Computed values

Within PBEsol, Pb2HfZrO6 (P4mm, No. 99) (-1% isotropic strain within the (100) plane) is found to have an elastic strain energy of 2.781 meV/atom and an average in-plane stress (σxx + σyy)/2 (tensile > 0) of -3.047 GPa.